Calculated properties

Within ωB97M-V//ωB97X-D3(BJ), gaseous CoCp(chd)⁺ (cation of: (1,3-cyclohexadiene)(cyclopentadienyl)cobalt) is found to have a spin multiplicity of the ground state of 2. gaseous MnCp(CO)(SMe2) (name: carbonyl(cyclopentadienyl)(dimethyl sulfide)manganese) was studied in ωB97M-V//ωB97X-D3(BJ), where its spin multiplicity of the ground state equals 3. gaseous RuO(CH3N(CH3)NH)F3 was studied in ωB97M-V//ωB97X-D3(BJ) (remark: spin-contaminated), where its ground-state spin multiplicity equals 1. Within ωB97M-V//ωB97X-D3(BJ), gaseous Pd(NH2)(hfac)⁺ (cation of: amido(hexafluoroacetylacetonato)palladium) is found to have a spin multiplicity of the ground state of 2.